Computed values

| Formula | Space group | System | Method | Remark | Result |
|---|---|---|---|---|---|
| beta-Si3N4 | - | tin dopant on a silicon site, charge -2, Sn relaxed off the site, like an interstitial beside a vacancy, no free-carrier scattering, 1e20 defects/cm³ | HSE06 (partly with r2SCAN force constants) + T-matrix and Boltzmann transport | the same calculation in r2SCAN missed its lab check on dopants that give free carriers; the defect's scattering is probably a little low; this method makes the pure crystal's conductivity far too high | average rate of phonon scattering by defects at 2 THz from bond-stiffness changes alone 1.1 ns⁻¹; average rate of phonon scattering by defects at 3 THz from bond-stiffness changes alone 17 ns⁻¹; average rate of phonon scattering by defects at 4 THz from bond-stiffness changes alone 20 ns⁻¹; average rate of phonon scattering by defects at 6 THz from bond-stiffness changes alone 180 ns⁻¹; average rate of phonon scattering by defects at 8 THz from bond-stiffness changes alone 180 ns⁻¹; average rate of phonon scattering by defects at 12 THz from bond-stiffness changes alone 170 ns⁻¹ |
| 4H-SiC | P63mc | Ca on Si's site, 4H polytype, quasi-cubic (k) Si site, charge -2, no free-carrier scattering, 1e20 defects/cm³ | PBEsol (partly with r2SCAN force constants) + T-matrix and Boltzmann transport | the same calculation in r2SCAN missed its lab check on dopants that give free carriers; the defect's scattering is probably a little low; from a small supercell, whose images affect the defect strongly | average rate of phonon scattering by defects at 2 THz from bond-stiffness changes alone 0.62 ns⁻¹; average rate of phonon scattering by defects at 3 THz from bond-stiffness changes alone 4.1 ns⁻¹; average rate of phonon scattering by defects at 4 THz from bond-stiffness changes alone 31 ns⁻¹; average rate of phonon scattering by defects at 6 THz from bond-stiffness changes alone 200 ns⁻¹; average rate of phonon scattering by defects at 8 THz from bond-stiffness changes alone 110 ns⁻¹; average rate of phonon scattering by defects at 12 THz from bond-stiffness changes alone 69 ns⁻¹ |
| bixbyite In2O3 | Ia-3 | N on O's site, charge +3, 2 unpaired electrons, N relaxed off the site, no free-carrier scattering, 1e20 defects/cm³ | HSE06 (partly with r2SCAN force constants) + T-matrix and Boltzmann transport | the same calculation in r2SCAN missed its lab check on dopants that give free carriers; the defect's scattering is probably a little low; leaves out scattering by the defect's spin or reorientation; rough, as an atom is too loosely held to be harmonic | average rate of phonon scattering by defects at 0.5 THz from bond-stiffness changes alone 0.56 ns⁻¹; average rate of phonon scattering by defects at 1 THz from bond-stiffness changes alone 17 ns⁻¹; average rate of phonon scattering by defects at 1.5 THz from bond-stiffness changes alone 150 ns⁻¹; average rate of phonon scattering by defects at 2 THz from bond-stiffness changes alone 75 ns⁻¹; average rate of phonon scattering by defects at 3 THz from bond-stiffness changes alone 110 ns⁻¹; average rate of phonon scattering by defects at 4 THz from bond-stiffness changes alone 110 ns⁻¹ |
| 3C-GaP | - | boron dopant on a gallium site, neutral, 1e20 defects/cm³ | PBEsol (partly with r2SCAN force constants) + T-matrix and Boltzmann transport | the same calculation in r2SCAN missed its lab check | average rate of phonon scattering by defects at 0.5 THz from bond-stiffness changes alone 0.0054 ns⁻¹; average rate of phonon scattering by defects at 1 THz from bond-stiffness changes alone 0.095 ns⁻¹; average rate of phonon scattering by defects at 1.5 THz from bond-stiffness changes alone 0.68 ns⁻¹; average rate of phonon scattering by defects at 2 THz from bond-stiffness changes alone 4.0 ns⁻¹; average rate of phonon scattering by defects at 3 THz from bond-stiffness changes alone 49 ns⁻¹ |